Relaxed structures from a DFT study of Ni on Ga's site at the Ga core of the perfect 60° dislocation in GaAs (F-43m)

They can include metastable forms and reference structures, such as a clean host or a free molecule. Learned potentials proposed many of the starting structures, and made any amorphous part.

The defect in the dipole's cell (As288Ga287Ni, charge +1, net moment 2 μB), relaxed in r2SCAN:
576
Lattice="18.9511 -19.7375 -0.8986 22.6495 19.7375 0.508 0 0 16.0337" pbc="T T T"
As 24.98 -0.318 -0.221
Ni 27.136 0.577 -0.131
As 23.053 -3.653 0.008
Ga 18.342 -2.876 -0.008
Ga 25.379 -2.788 0.02
Ga 23.207 -6.134 0.138
As 16.1 -3.751 0.081
As 20.642 -16.86 0.209
Ga 23.022 -16.024 0.205
As 23.19 -13.556 0.235
As 25.611 -10.27 0.23
Ga 20.94 -9.437 0.22
As 20.894 -6.967 0.159
As 27.965 -6.916 0.208
Ga 16.271 -6.193 0.219
As 30.335 -3.434 0.203
Ga 16.114 -16.038 0.264
As 16.276 -13.582 0.326
Ga 25.555 -12.761 0.251
Ga 18.582 -12.736 0.264
As 18.632 -10.276 0.265
Ga 27.958 -9.433 0.271
Ga 30.307 -5.982 0.276
Ga 14.068 -9.487 0.383
As 14.014 -7.063 0.386
Ga 11.646 -3.02 0.408
As 11.138 -0.647 0.381
As 11.782 -10.299 0.511
Ga 32.86 -2.75 0.497
Ga 9.476 -6.374 0.618
As 7.163 -7.057 0.723
As 9.472 -3.991 0.745
As 40.425 -0.437 0.663
As 33.491 -0.325 0.73
Ga 35.899 0.438 0.69
As 36.452 2.863 0.836
Ga 5.173 -2.857 0.875
Ga 1.195 0.44 1.046
Ga 32.112 3.948 1
Ga 34.435 7.031 0.958
As 5.709 -0.44 1.071
Ga 8.134 0.333 1.066
As 8.821 2.745 1.137
As 29.878 3.076 1.14
As 32.121 6.339 1.06
Ga 27.561 7.059 1.234
Ga 29.813 10.271 1.161
Ga 11.357 3.453 1.266
As 11.315 6.003 1.251
As 25.314 6.167 1.343
Ga 13.652 6.923 1.327
As 13.658 9.444 1.277
As 27.522 9.483 1.254
Ga 16.002 10.27 1.349
Ga 22.973 10.277 1.349
Ga 25.333 13.585 1.338
Ga 25.461 3.709 1.365
As 18.405 6.151 1.408
Ga 20.712 6.979 1.402
As 20.669 9.442 1.375
As 23.029 12.736 1.379
As 16.065 12.758 1.355
Ga 18.423 13.554 1.396
As 25.507 16.039 1.419
As 14.449 -0.54 1.547
As 16.254 2.835 1.464
As 23.209 2.86 1.508
Ga 18.558 3.685 1.493
As 18.622 16.02 1.458
Ga 20.994 16.861 1.464
As 21.387 -0.432 1.745
As 28.269 -0.439 1.744
Ga 16.682 0.388 1.669
Ga 23.663 0.419 1.708
As 19.527 -3.706 2.018
Ga 21.811 -2.871 1.981
As 26.628 -3.653 2.066
Ga 14.934 -2.925 2.067
Ga 30.237 0.853 2.055
Ga 19.531 -16.023 2.219
Ga 22.04 -12.731 2.238
As 22.096 -10.263 2.227
Ga 24.427 -9.447 2.222
As 17.427 -7.009 2.223
As 24.396 -6.969 2.159
Ga 19.709 -6.163 2.154
Ga 26.723 -6.129 2.186
Ga 28.986 -2.769 2.172
As 17.194 -16.885 2.257
As 19.709 -13.563 2.261
Ga 15.177 -12.733 2.342
As 29.12 -10.317 2.295
Ga 17.487 -9.458 2.273
As 31.479 -6.89 2.311
As 15.202 -10.297 2.373
Ga 12.873 -6.268 2.407
As 12.75 -3.855 2.393
Ga 10.638 -9.528 2.537
Ga 33.855 -6.125 2.455
As 34.015 -3.64 2.506
As 10.615 -7.129 2.596
Ga 36.446 -2.866 2.567
As 36.964 -0.434 2.683
Ga 39.344 0.417 2.674
Ga 6.076 -6.212 2.751
Ga 8.463 -3.095 2.79
Ga 32.552 0.717 2.776
As 6.162 -3.78 2.855
Ga 35.447 3.782 2.857
As 35.535 6.205 2.942
As 2.271 -0.415 3.045
As 33.155 3.075 2.976
As 9.048 -0.728 3.093
Ga 4.648 0.437 3.073
As 5.202 2.865 3.106
Ga 7.651 3.623 3.136
Ga 30.991 7.104 3.087
As 30.964 9.507 3.144
Ga 28.754 3.885 3.161
As 7.76 6.114 3.161
As 28.714 6.296 3.224
Ga 10.14 6.893 3.234
As 12.668 2.706 3.309
As 24.115 9.445 3.342
Ga 12.49 10.32 3.26
Ga 26.395 10.297 3.274
As 26.428 12.735 3.325
Ga 13.15 0.239 3.43
As 26.594 2.883 3.4
Ga 14.989 3.637 3.424
As 14.878 6.122 3.356
As 21.882 6.158 3.412
Ga 17.206 6.964 3.398
Ga 24.166 6.99 3.353
As 17.18 9.442 3.362
Ga 19.508 10.261 3.379
As 19.573 12.728 3.397
Ga 21.901 13.562 3.392
Ga 24.434 16.888 3.438
As 19.768 2.857 3.523
Ga 22.046 3.701 3.494
As 22.1 16.022 3.459
As 17.911 -0.441 3.717
Ga 20.179 0.413 3.711
Ga 27.079 0.461 3.702
As 24.837 -0.435 3.779
As 23.023 -3.704 4.018
Ga 18.344 -2.876 4
Ga 25.337 -2.87 4.018
Ga 23.188 -6.168 4.147
As 16.102 -3.75 4.089
As 20.641 -16.86 4.216
Ga 23.022 -16.024 4.212
As 23.189 -13.556 4.243
As 25.609 -10.271 4.237
Ga 20.931 -9.45 4.229
As 20.879 -6.988 4.168
As 27.964 -6.921 4.216
Ga 16.273 -6.192 4.227
As 30.356 -3.461 4.227
Ga 16.113 -16.04 4.272
As 16.273 -13.584 4.334
Ga 25.554 -12.762 4.258
Ga 18.578 -12.742 4.272
As 18.625 -10.284 4.273
Ga 27.957 -9.437 4.28
Ga 30.311 -6.004 4.294
Ga 14.071 -9.484 4.391
As 14.016 -7.06 4.394
Ga 11.646 -3.019 4.417
As 11.139 -0.646 4.389
As 11.786 -10.294 4.519
Ga 32.879 -2.751 4.509
Ga 9.477 -6.373 4.626
As 7.164 -7.055 4.732
As 40.424 -0.437 4.67
As 33.493 -0.324 4.741
Ga 35.902 0.437 4.699
As 9.473 -3.99 4.754
As 36.451 2.862 4.843
Ga 5.173 -2.858 4.884
Ga 32.131 3.96 5.013
Ga 34.441 7.037 4.967
As 5.709 -0.441 5.08
Ga 8.134 0.333 5.075
Ga 1.194 0.44 5.053
As 8.82 2.745 5.146
As 32.128 6.349 5.069
As 29.895 3.101 5.155
Ga 27.563 7.065 5.245
Ga 29.815 10.274 5.17
Ga 11.357 3.453 5.274
As 11.314 6.002 5.259
Ga 13.651 6.923 5.336
As 13.658 9.443 5.286
As 27.523 9.487 5.264
Ga 25.333 13.585 5.345
Ga 25.458 3.721 5.405
As 18.405 6.151 5.416
As 25.316 6.171 5.355
Ga 20.712 6.979 5.411
As 20.67 9.442 5.383
Ga 16.002 10.269 5.357
Ga 22.976 10.273 5.354
As 23.03 12.733 5.385
As 16.066 12.757 5.364
Ga 18.424 13.555 5.403
As 25.507 16.039 5.427
As 16.254 2.835 5.472
As 23.214 2.854 5.513
Ga 18.558 3.685 5.502
As 18.622 16.02 5.465
Ga 20.994 16.862 5.471
As 14.451 -0.54 5.554
Ga 16.684 0.389 5.675
Ga 23.638 0.414 5.741
As 21.374 -0.439 5.76
As 28.276 -0.368 5.8
As 19.523 -3.713 6.028
Ga 21.805 -2.881 5.991
As 26.611 -3.658 6.075
Ga 14.935 -2.924 6.074
Ga 28.96 -2.774 6.145
Ga 30.267 0.897 6.086
Ga 19.53 -16.024 6.227
Ga 22.039 -12.733 6.247
As 22.095 -10.267 6.236
Ga 24.427 -9.45 6.232
As 17.424 -7.012 6.233
As 24.394 -6.975 6.168
Ga 19.705 -6.169 6.163
Ga 26.724 -6.136 6.196
As 17.194 -16.886 6.265
As 19.708 -13.565 6.27
As 29.12 -10.319 6.304
Ga 17.486 -9.46 6.282
As 31.482 -6.897 6.327
Ga 15.18 -12.733 6.352
As 15.201 -10.297 6.382
Ga 12.874 -6.267 6.415
As 12.75 -3.854 6.402
Ga 10.64 -9.526 6.546
Ga 33.857 -6.128 6.465
As 34.021 -3.643 6.518
As 10.616 -7.127 6.604
Ga 36.452 -2.868 6.577
As 36.967 -0.435 6.692
Ga 39.346 0.416 6.682
Ga 6.077 -6.211 6.76
Ga 8.464 -3.094 6.799
Ga 32.569 0.722 6.794
As 6.163 -3.779 6.864
Ga 35.457 3.785 6.867
As 33.168 3.079 6.988
As 35.538 6.207 6.952
As 9.05 -0.727 7.102
As 2.27 -0.415 7.052
Ga 4.648 0.437 7.081
As 5.202 2.865 7.114
Ga 7.651 3.623 7.144
Ga 30.995 7.109 7.096
Ga 28.762 3.895 7.178
As 7.759 6.114 7.169
As 28.716 6.304 7.236
Ga 10.139 6.891 7.243
As 30.965 9.511 7.153
As 12.668 2.706 7.318
Ga 12.491 10.314 7.272
Ga 26.395 10.3 7.283
As 26.428 12.738 7.334
Ga 13.152 0.239 7.438
As 26.598 2.903 7.43
Ga 14.989 3.636 7.433
As 14.878 6.122 7.364
As 21.883 6.155 7.419
Ga 17.206 6.964 7.406
Ga 24.165 6.995 7.363
As 17.18 9.442 7.37
As 24.114 9.448 7.351
Ga 19.508 10.262 7.386
As 19.573 12.729 7.405
Ga 21.902 13.562 7.398
Ga 24.434 16.888 7.446
As 19.769 2.856 7.531
Ga 22.048 3.697 7.502
As 22.1 16.022 7.466
As 17.904 -0.444 7.728
Ga 20.169 0.409 7.724
As 24.828 -0.434 7.798
Ga 27.054 0.488 7.757
As 23.021 -3.706 8.028
Ga 18.341 -2.878 8.009
Ga 25.333 -2.871 8.036
As 16.1 -3.752 8.098
As 20.641 -16.861 8.225
Ga 23.022 -16.024 8.221
As 25.609 -10.272 8.247
Ga 20.931 -9.451 8.237
As 20.878 -6.989 8.177
As 27.962 -6.919 8.227
Ga 16.272 -6.194 8.236
Ga 23.188 -6.169 8.156
As 30.341 -3.438 8.221
Ga 16.116 -16.04 8.282
As 16.274 -13.585 8.343
As 23.189 -13.557 8.252
Ga 25.554 -12.763 8.268
Ga 18.579 -12.742 8.281
As 18.626 -10.285 8.283
Ga 27.957 -9.437 8.289
Ga 30.305 -5.993 8.297
Ga 14.07 -9.484 8.4
As 14.014 -7.061 8.403
Ga 11.648 -3.018 8.425
As 11.14 -0.645 8.398
As 11.786 -10.294 8.528
Ga 32.878 -2.746 8.514
Ga 9.478 -6.372 8.635
As 7.164 -7.054 8.741
As 40.425 -0.437 8.679
Ga 35.909 0.436 8.709
As 9.474 -3.99 8.762
As 33.504 -0.324 8.754
Ga 5.173 -2.857 8.892
As 36.455 2.862 8.854
Ga 32.134 3.961 9.023
Ga 34.442 7.037 8.977
As 5.709 -0.44 9.088
Ga 8.134 0.333 9.083
Ga 1.194 0.44 9.062
As 32.129 6.35 9.079
As 8.82 2.745 9.155
As 29.898 3.103 9.168
Ga 29.815 10.275 9.179
Ga 11.357 3.453 9.283
As 11.315 6.002 9.268
Ga 13.651 6.922 9.346
Ga 27.561 7.069 9.257
As 13.659 9.442 9.298
As 27.523 9.491 9.272
Ga 25.454 3.73 9.433
As 18.404 6.15 9.423
As 25.312 6.179 9.367
Ga 20.71 6.98 9.416
As 20.669 9.442 9.39
Ga 16.003 10.268 9.367
Ga 22.973 10.279 9.361
As 23.029 12.737 9.393
As 16.067 12.756 9.374
Ga 18.425 13.554 9.413
Ga 25.334 13.586 9.354
As 25.507 16.039 9.436
As 16.253 2.833 9.479
As 23.212 2.856 9.524
Ga 18.556 3.684 9.508
As 18.624 16.019 9.476
Ga 20.996 16.861 9.48
As 14.451 -0.54 9.565
Ga 16.685 0.388 9.687
As 21.37 -0.438 9.771
As 28.267 -0.356 9.83
Ga 23.633 0.417 9.764
As 19.522 -3.713 10.036
Ga 21.803 -2.879 10.002
As 26.61 -3.652 10.088
Ga 14.935 -2.925 10.084
Ga 30.266 0.896 10.099
Ga 19.531 -16.024 10.237
As 22.096 -10.266 10.245
Ga 24.427 -9.448 10.241
As 17.424 -7.012 10.241
As 24.394 -6.972 10.178
Ga 19.705 -6.169 10.172
Ga 26.723 -6.13 10.206
Ga 28.958 -2.763 10.155
As 17.195 -16.886 10.275
As 19.709 -13.564 10.279
Ga 22.04 -12.732 10.256
As 29.12 -10.316 10.313
Ga 17.486 -9.46 10.291
As 31.477 -6.883 10.335
Ga 15.179 -12.733 10.361
As 15.201 -10.298 10.391
Ga 12.874 -6.267 10.424
As 12.75 -3.854 10.411
Ga 33.856 -6.124 10.473
As 34.017 -3.64 10.526
Ga 10.64 -9.526 10.554
As 10.616 -7.127 10.613
Ga 36.45 -2.867 10.585
As 36.969 -0.434 10.704
Ga 39.347 0.416 10.692
Ga 6.076 -6.211 10.768
Ga 8.464 -3.094 10.807
Ga 32.57 0.72 10.801
As 6.162 -3.779 10.873
Ga 35.457 3.784 10.877
As 33.168 3.078 10.998
As 35.538 6.206 10.961
As 9.048 -0.728 11.11
As 2.27 -0.415 11.062
Ga 4.648 0.437 11.09
As 5.202 2.865 11.123
Ga 30.993 7.107 11.106
Ga 7.651 3.623 11.153
Ga 28.753 3.894 11.19
As 7.759 6.115 11.179
As 28.714 6.304 11.245
As 30.965 9.509 11.162
As 12.668 2.705 11.326
Ga 10.14 6.893 11.252
Ga 12.489 10.322 11.28
Ga 26.394 10.3 11.293
As 26.428 12.738 11.343
Ga 13.15 0.238 11.447
As 26.59 2.901 11.448
Ga 14.989 3.635 11.441
As 14.879 6.12 11.373
As 21.878 6.159 11.425
Ga 17.207 6.963 11.415
Ga 24.157 7.008 11.368
As 17.181 9.441 11.379
As 24.11 9.458 11.358
Ga 19.509 10.261 11.395
As 19.574 12.728 11.414
Ga 21.902 13.562 11.408
As 19.763 2.856 11.537
Ga 22.039 3.702 11.509
As 22.1 16.022 11.476
Ga 24.434 16.888 11.455
As 17.909 -0.442 11.741
Ga 20.178 0.412 11.74
As 24.83 -0.42 11.813
Ga 27.071 0.485 11.824
As 23.022 -3.699 12.037
Ga 18.343 -2.876 12.019
Ga 25.332 -2.856 12.05
As 16.101 -3.751 12.107
As 20.642 -16.86 12.235
Ga 23.022 -16.023 12.23
Ga 20.932 -9.449 12.246
As 20.88 -6.986 12.185
As 27.963 -6.913 12.236
Ga 16.273 -6.193 12.245
Ga 23.189 -6.163 12.165
As 30.335 -3.417 12.236
Ga 16.115 -16.041 12.291
As 23.19 -13.555 12.261
Ga 25.555 -12.76 12.277
Ga 18.579 -12.741 12.289
As 18.627 -10.284 12.291
As 25.61 -10.268 12.257
Ga 27.958 -9.432 12.298
Ga 30.302 -5.978 12.309
As 16.275 -13.585 12.352
Ga 14.069 -9.486 12.409
As 14.014 -7.062 12.412
Ga 11.646 -3.019 12.434
As 11.138 -0.646 12.406
As 11.783 -10.298 12.537
Ga 32.873 -2.741 12.521
Ga 9.477 -6.373 12.643
As 7.164 -7.055 12.749
As 40.425 -0.437 12.689
Ga 35.904 0.435 12.719
As 9.473 -3.99 12.771
As 33.5 -0.322 12.763
Ga 5.173 -2.857 12.901
As 36.454 2.861 12.863
Ga 32.125 3.95 13.033
Ga 34.438 7.033 12.985
As 5.709 -0.44 13.097
Ga 8.134 0.333 13.091
Ga 1.195 0.44 13.071
As 32.124 6.34 13.087
As 8.82 2.745 13.163
As 29.891 3.081 13.171
Ga 29.815 10.274 13.188
Ga 11.357 3.453 13.291
As 11.315 6.003 13.277
Ga 27.561 7.066 13.267
As 13.659 9.443 13.303
As 27.522 9.489 13.282
Ga 25.444 3.76 13.442
As 18.405 6.15 13.433
As 25.304 6.2 13.368
Ga 13.652 6.923 13.353
Ga 20.711 6.979 13.427
As 20.669 9.442 13.4
Ga 16.003 10.269 13.374
Ga 22.973 10.277 13.373
As 23.029 12.736 13.403
As 16.066 12.757 13.381
Ga 18.424 13.554 13.421
Ga 25.333 13.586 13.363
As 25.507 16.039 13.445
As 16.253 2.833 13.489
As 23.206 2.863 13.522
Ga 18.557 3.684 13.518
As 18.622 16.02 13.484
Ga 20.995 16.861 13.489
As 14.448 -0.541 13.572
Ga 16.681 0.387 13.694
As 21.392 -0.424 13.787
Ga 23.67 0.429 13.804
As 19.528 -3.705 14.045
Ga 21.811 -2.865 14.012
As 28.165 -0.31 13.956
As 26.617 -3.64 14.094
Ga 14.933 -2.926 14.092
Ga 30.215 0.868 14.119
Ga 19.531 -16.023 14.245
As 24.398 -6.964 14.186
Ga 19.709 -6.162 14.181
Ga 26.726 -6.12 14.216
Ga 28.946 -2.698 14.162
As 17.195 -16.885 14.284
As 19.71 -13.562 14.288
Ga 22.041 -12.73 14.265
As 22.098 -10.261 14.253
As 29.12 -10.316 14.32
Ga 17.488 -9.458 14.299
Ga 24.429 -9.443 14.251
As 17.428 -7.008 14.25
As 31.479 -6.887 14.337
Ga 15.178 -12.734 14.369
As 15.202 -10.297 14.399
Ga 12.871 -6.271 14.432
As 12.748 -3.857 14.419
Ga 33.855 -6.122 14.48
As 34.013 -3.638 14.534
Ga 10.634 -9.534 14.563
As 10.612 -7.133 14.621
Ga 36.446 -2.867 14.594
As 36.968 -0.435 14.712
Ga 39.346 0.416 14.701
Ga 6.076 -6.211 14.777
Ga 8.463 -3.094 14.816
Ga 32.539 0.711 14.803
As 6.162 -3.779 14.881
Ga 35.449 3.78 14.884
As 33.16 3.067 15.006
As 35.536 6.204 14.969
As 9.048 -0.728 15.118
As 2.27 -0.415 15.07
Ga 4.648 0.437 15.099
As 5.202 2.865 15.131
Ga 30.981 7.09 15.111
Ga 7.652 3.623 15.161
Ga 28.712 3.842 15.184
As 7.76 6.115 15.187
As 28.701 6.269 15.25
As 30.957 9.496 15.17
As 12.668 2.705 15.335
Ga 10.14 6.893 15.26
Ga 12.49 10.321 15.285
Ga 26.394 10.3 15.302
As 26.544 2.812 15.393
Ga 14.989 3.636 15.45
As 14.879 6.121 15.381
As 21.88 6.157 15.437
Ga 17.207 6.964 15.424
Ga 24.161 7.002 15.385
As 17.18 9.441 15.387
As 24.112 9.454 15.371
Ga 19.508 10.261 15.404
As 19.573 12.728 15.423
As 26.427 12.738 15.352
Ga 21.901 13.562 15.417
Ga 13.149 0.238 15.455
As 19.767 2.857 15.548
Ga 22.047 3.698 15.516
As 22.1 16.022 15.485
Ga 24.433 16.888 15.463
As 17.904 -0.442 15.746
Ga 20.171 0.411 15.741
